Calculated properties

formula; space group; case; method; remark; result; experimental value
trigonal In3GaS4; P3m1; -; PBE0@PBE; -; calculated smallest valence-to-conduction band gap at the same k-point 2.289 eV; -
tetragonal WTeCrMoS12; P4; -; GGA-PBE; doubtful: it includes the strain energy of another functional's geometry; E_f -0.14 eV/atom; -
Au; Fm-3m; -; r²SCAN; -; "density of states within about 0.2 eV of the Fermi energy 0.271 states/eV per atom; mean carrier speed at the Fermi energy 14.21 10⁵ m/s; isotropic shear modulus μ (Hill approximation) 18.77 GPa; Young's modulus (Voigt–Reuss–Hill average) 54.13 GPa; elastic stiffness constant C11 170.5 GPa; elastic stiffness constant C12 148.2 GPa"; shear modulus = 28.2 GPa (polycrystal), Young's modulus = 78 GPa (isotropic), C11 = 191 GPa (cubic, 298 K), C12 = 157 GPa (fcc)
tetragonal BaAl4; I4/mmm; external pressure of 4 GPa; r²SCAN; -; "cell length a 4.449 angstrom; lattice parameter c 11.15 angstrom; crystal density 3.690 g/cc; average nearest-neighbor distance 2.805 angstrom; shortest Ba–neighbor distance in the first coordination shell 3.412 angstrom; distance from barium to the furthest atom in its first coordination sphere 3.566 angstrom"; "BaAl4 (I4/mmm) at ambient pressure: density = 3.54 g/cm³ (X-ray density); BaAl4 (body-centred tetragonal, I4/mmm) at ambient pressure: a = 4.54, c = 11.16 Å"